Calculated properties

ωB97M-V/SMD//B3LYP-D4 predicts that water attack on the Si-H bond of the SiH2(GeH3)-H cluster (model for SiGe), aided by H3PO4, in aqueous solution (3 additional explicit water molecules, 1 M etchant, direct pathway without adduct formation) (remark: this method missed its lab check) has a free energy of activation ΔG_act (25 °C, max. rise from reactants or any prior minimum) of 138.1 kJ mol⁻¹, a lg(k/s⁻¹) per bond from Eyring theory at 25 °C and c(etchant) = 1 mol/L of -11.4 and a log10 k_Eyring (second order, per bond, k in L mol⁻¹ s⁻¹, dilute limit, 25 °C) of -11.4.
RPBE-D3//r2SCAN+rVV10 gives RuCp2 adsorbed on bare amorphous Al2O3 (molecular adsorbate, areal density 0.90 nm⁻²) (remark: not checked against measurements; one small patch, and a learned potential made the glass; a bond of the surface opens) a binding energy to the surface (negative if bound) of -1.27 eV.
HSE06+D3(BJ) gives interstitial O near the interface of amorphous HfO2 on monolayer MoS2 (0.2 Å into the monolayer MoS2 from interface 2, bonded to 1 Hf + 1 S at charge 0, bonded to 1 H + 2 Hf at charge -2, Fermi level at the VBM of monolayer MoS2, against O2 molecules) (remark: one site in one model; the defect moves or rebonds away from this site; its depth differs with its charge; not checked against measurements) a formation energy (q = -2) of 3.16 eV.
r²SCAN gives a complex of the H interstitial and a Pt substitutional (H_i–Pt_Si) in silicon (ground-state configuration in each charge state) (remark: the spin is unsure) a lowest diagonal component of the elastic dipole tensor in its principal axes, for charge state -1 and a Fermi level at the valence band edge (positive if it swells the crystal) of -7.5 eV, a middle principal elastic dipole moment at charge -1, Fermi level at VBM (sign convention: positive expands the crystal) of 1.0 eV and a P_max(q = -1, E_F = E_VBM), largest eigenvalue of the elastic dipole tensor (positive = expansion) of 8.1 eV.
HSE06-D3(BJ) on r2SCAN+rVV10 geometries gives one F atom on free-standing monolayer 1H-WSe2 with two Se vacancies, one in each face and as close as they can be (at the transition state for passing through) (remark: bonds of the sheet break open) a magnetic moment from the integrated net spin density of 1 μB and a calculated occupied–unoccupied gap at the Brillouin-zone centre (79-atom periodic sheet) of 0.64 eV.
r²SCAN predicts that zinc interstitial close to the amorphous Al2O3/amorphous InGa3Zn2O8 interface (1.6 Å into the amorphous Al2O3 from interface 2, bonded to 4 O at charge +2) (remark: one site in one model; shallow levels aren't counted) has a stable charge state across the a-InGa3Zn2O8 band gap of 2 e.
LAK ΔSCF on r2SCAN geometries gives an In atom (neighbours O at 2.09, 2.12, 2.17, 2.23, 2.26 and 2.35 Å; nearest metal In at 3.21 Å) in amorphous multicomponent oxide with In, Ga and Zn cations in a mole ratio of 2:1:3 (quenched sample no. 7, free of defects) (remark: not checked against measurements; a learned potential made the glass) an In 3d binding energy relative to the average for indium in the defect-free film of -0.29 eV.
RPBE//rev-vdW-DF2 predicts that WBr5 adsorbed on Si-terminated tetragonal WSi2(112) precovered with 6.4 Cl per nm² (1.24 nm² cell) (remark: the same calculation in rev-vdW-DF2 missed its lab check on clean surfaces; the surface itself rearranges; the layer rearranges into a higher form than its reference, and a lower one may exist; the layer has a lower arrangement that the search missed; may include a further rebuilding of the surface) has a ΔE_ads (negative for stable adsorption) of 0.96 eV.
r2SCAN-D4/SMD//B3LYP-D4 gives aqueous Ge–Ge bond scission in the Ge model cluster Ge(GeH3)(OH)2–GeH3 by HF (2 additional explicit water molecules, 1 M etchant, direct pathway without adduct formation) (remark: this method missed its lab check; ωB97M-V's barriers for Ge and SiGe are far above those from measured etch rates) a free energy of activation ΔG_act (25 °C, max. rise from reactants or any prior minimum) of 127.1 kJ mol⁻¹ and a lg(k/s⁻¹) per bond from Eyring theory at 25 °C and c(etchant) = 1 mol/L of -9.5.
optB88-vdW//rev-vdW-DF2 predicts that SiCH3(ads) → CH3(ads) + Si(ads) on Si-terminated Mo5Si3(110) (remark: not checked against measurements) has a reaction energy E_rxn, non-interacting separate adsorbates of 0.63 eV.
HISS gives Fe on the Mg site (FeMg) in magnesium oxide (total spin moment of 4 μB in the 0 charge state and 3 μB in the -1 charge state) an offset ΔQ of the potential energy curve minima for charge states 0 and -1 of 1.20 amu^½ Å and a maximum atomic displacement between charge states 0 and -1 of 0.13 Å.
PBEsol on r2SCAN geometries predicts that Ni impurity in tungsten (space group Pm-3n) (remark: the same calculation in r2SCAN missed its lab check) has an activation energy for interstitial diffusion at equilibrium, referenced to the most stable site of 4.81 eV.
HSE06 on r2SCAN geometries predicts that a Ga atom (bonded to 5 O; 3.45 Å from the defect) at interstitial H (charge -1; as H on metal; nearest metals In at 1.8 Å, In at 2.1 Å, Ga at 2.7 Å, In at 3.2 Å and Ga at 3.4 Å) in amorphous In-Ga oxide (In:Ga = 1:1) (remark: such values missed their lab check; a learned potential made the glass; usually not the lowest form at this charge; includes a lasting rearrangement of the glass) has a ⁷¹Ga C_Q of -13.7 MHz.
RPBE//rev-vdW-DF2 predicts that the reaction Co(iPr-dad)2* → Co(iPr-dad)* + iPr-dad* on Co/Si-terminated CoSi(100) precovered with 2.6 CH3 per nm² (1.56 nm² cell, iPr-dad: 1,4-diisopropyl-1,4-diazabutadiene) (remark: the program warned about an electronic state; no saddle, and the path may rise further; the reactant is unbound in this method, so this means little) has a ΔE_max of the proposed path vs. adsorbed reactant of 2.05 eV.
rev-vdW-DF2 gives SiH3Cl adsorbed on Si-terminated PtSi(011) (axes b < a < c) precovered with 3.8 CH2CHCH2 per nm² (surface cell area 1.58 nm²) a net charge of the adsorbed species by Bader analysis of -0.01 e, a change in work function due to adsorption of -0.18 eV and a maximum harmonic vibrational wavenumber of the adsorbate of 2194 cm^-1.
r²SCAN predicts that an O atom (neighbours Ga at 1.83 Å (which has 4 O), Ga at 1.86 Å (4 O), Zn at 1.99 Å (4 O)) in amorphous multicomponent oxide with In, Ga and Zn cations in a mole ratio of 1:3:2 (quenched sample no. 8, free of defects) (remark: not checked against measurements; a learned potential made the glass) has an O 1s BE shift (initial state only) vs. mean O BE of the defect-free film of 0.07 eV.
r²SCAN gives a complex of Si on the In site and Be on the In site (SiIn–BeIn) in indium phosphide (charge 0, Cs symmetry, local vibrational mode: the 12th highest of 12 found about its light atoms, in a phonon gap) (remark: its lab check passed, but had no case like this; further local modes may be missing; the cell may be too small) a ν_harm of 205 cm^-1 and a wavenumber ν̃ in the harmonic approximation (Si-30 replacing Si-28 on the defect's Si site) of 203 cm^-1.
r2SCAN+rVV10 predicts that the etch step (*N)3SiF + HF(g) + HF(g) → (*N)2SiF2 + *NH + HF(g) (HF breaking the Si-N back bond, with a second HF as the proton's relay) on amorphous Si3N4 with 4.3 NH2 and 4.3 NH per nm² (at the Si that starts bonded to F at 1.60, N at 1.73, N at 1.76 and N at 1.78 Å, whose 1.78 Å bond breaks, 1.16 nm² cell) (remark: one patch of a glass that a learned potential made; one site of one small amorphous model; the surface is metastable, as it has a lower form) has a highest occupied level of the slab relative to the vacuum level before reaction of -4.91 eV and an energy of the lowest unoccupied state of the initial slab, referenced to vacuum of -1.03 eV.
ωB97M-V/SMD//B3LYP-D4 predicts that the aqueous cleavage of the Si-Si bond of Si(NH2)3-SiH3 (a cluster model of silicon-rich nitride) by OH⁻ (3 further explicit waters, etchant at 1 mol/L, associative path) (remark: this method missed its lab check) has a ΔE_elec of the product complex vs. separated reactants of -166.2 kJ mol⁻¹.
HSE06 + transition-state theory with a kT/h prefactor gives a near-interface Si dangling bond backed by three Si, HfO2 on Si(001) (0.6 Å into the Si from interface 1, the upper (001) face of Si against HfO2, total charge -1, reaction: Si-H → H in one of that atom's back bonds) (remark: one path at one site in one model; a carrier stays in the bands, so the reacting atoms have another charge; this method missed its lab check) a base-10 logarithm of the zero-point-corrected forward rate in s⁻¹ at 125 °C of -5.5 and a base-10 logarithm of the zero-point-corrected forward rate in s⁻¹ at 400 °C of 2.2.
r²SCAN predicts that an O atom (bonded to 3 Ga; 1.81 Å from the defect) at interstitial H (charge +1; as a hydroxyl; nearest metals Ga at 2.4 Å, Ga at 2.5 Å, Ga at 2.8 Å, Ga at 3.0 Å and Ga at 3.1 Å) in amorphous Ga2O3 (a-Ga2O3) (remark: not checked against measurements; a learned potential made the glass; includes a lasting rearrangement of the glass; without the cell's charged background, about 0.2 eV higher per unit of positive charge; with the core hole its sign may differ) has an O 1s BE shift (initial state only) vs. mean O BE of the defect-free film of 0.22 eV and an initial-state contribution to the O 1s binding energy shift, referenced to the same atom with no defect present of 0.39 eV.
ωB97X-D3(BJ) predicts that the gas-phase reaction Ir(acac)(CO)2 + TiCl4 → IrCl(CO)2 + Ti(acac)Cl3 (acac: acetylacetonate) has a ΔS_TS (298 K, 1 bar, singlet, step 2 of 2, vs. separated reactants) of -190.6 J/(mol K) and a ΔZPVE (TS minus isolated reactants, singlet PES, step 2 of 2) of 1.4 kJ mol⁻¹.
RPBE//rev-vdW-DF2 predicts that Ni(CH2CHCH2)(CH2CHCH)(ads) → Ni(CH2CHCH2)(ads) + CH2CHCH(ads) on NiSi(010) (Ni–Si termination, axis order b < a < c) (remark: this method puts whole depositions too far uphill) has a reaction energy E_rxn, non-interacting separate adsorbates of -0.94 eV.
PBE0-D4//rev-vdW-DF2 gives crystalline W(C5H4tBu)2H2 (hypothetical molecular crystal isostructural with its molybdenum counterpart, space group P-1, 2 formula units per primitive cell) (remark: the same calculation in rev-vdW-DF2 missed its lab check on differences between like compounds) a molar sublimation enthalpy Δ_subH_m(298 K) of 100.7 kJ mol⁻¹.
RPBE gives a single Ni adatom on the Zr(0001) surface (remark: the same calculation in r2SCAN+rVV10 missed its lab check on metal adatoms; the adatom is metastable, as it's lower once it enters or rearranges the surface; the program warned about an electronic state; the slab's magnetism may be an artefact) a ΔE_ads from the free atom (negative = exothermic) of -4.421 eV.
HISS predicts that Cl on the O site (ClO) in monoclinic zirconia (O site surrounded by 3 Zr atoms averaging 2.09 Å away, m_tot(q = +2) = 1 μB, m_tot(q = +1) = 0 μB) (remark: one charge is never the lowest (negative U); such values missed their lab check) has a vertical luminescence energy for conduction-band electron capture, initial defect charge +2 of 3.74 eV.
harmonic transition-state theory on r2SCAN+rVV10//rev-vdW-DF2 predicts that the surface reaction CH3N(CH3)CH2CH_ads → CH3N(CH3)CHCH_ads + H_ads on CoSi2(110), Co/Si termination (remark: the same calculation in rev-vdW-DF2 missed its lab check on barriers) has a log10(k_f/s⁻¹) at 200 °C of 8.0, a log10(k_f/s⁻¹) at 300 °C of 9.0, a log10(k_f/s⁻¹) at 400 °C of 9.6 and a lg(k_rev/s⁻¹) at 300 °C, site-normalised, unit coverages of 7.2.
ωB97M-V/C-PCM//B3LYP-D4 gives the wet chemical oxidation of the Si-Si bond in silicon (cluster model SiH2(SiH3)-SiH3) by aqueous HO2⁻ (microsolvated by 4 additional H2O, c(etchant) = 1 mol/L, oxidation in multiple steps) (remark: this method missed its lab check; the change with temperature is unreliable) a lg(k/s⁻¹) per bond from Eyring theory at 80 °C and c(etchant) = 1 mol/L of 4.5.
RPBE//rev-vdW-DF2 gives SiBr2I* → SiBr2* + I* on Si-terminated HfSi(210) (b < c < a) an energy barrier for the surface reaction from the adsorbed initial state of 0.05 eV.
r²SCAN predicts that vacancy-mediated Sn diffusion in titanium disilicide (space group Cmcm) (replacing silicon, paired with a silicon vacancy, with a < c < b) has a Bader atomic charge of tin in the transition-state configuration of -0.17 e, a Sn magnetic moment at the saddle point of 0 μB, a saddle-point relaxation volume of 5.5 Å³, a nearest tin-silicon distance at the transition state of 2.62 Å and a nearest tin-titanium distance at the transition state of 2.71 Å.
r2SCAN-D4//rev-vdW-DF2 gives solid FeMn(acac)3(hfac)2 (ordered model of a disordered molecular solid, P-1 symmetry, primitive-cell Z = 2) (remark: the same calculation in rev-vdW-DF2 missed its lab check on differences between like compounds) an energy of sublimation in the static-lattice approximation of 161.5 kJ mol⁻¹, a Δ_subH at 298 K (approximated by static Δ_subE − 2RT) of 156.5 kJ mol⁻¹ and a dispersion component (D4) of the static energy of sublimation of 102.1 kJ mol⁻¹.
r2SCAN+rVV10 predicts that a neutral Y atom on Al's site in AlN (0001) surface, H-covered (H on 75% of the outermost-layer atoms, 1.00 nm² cell) (remark: includes a rearrangement of the surface; its k-points omit Γ, so the gap may be too wide) has a calculated gap of the thin slab with its surface states (with Y in the top atomic layer (a covered site)) of 4.22 eV and a calculated gap of the thin slab with its surface states (with Y in the top atomic layer (a threefold site)) of 4.26 eV.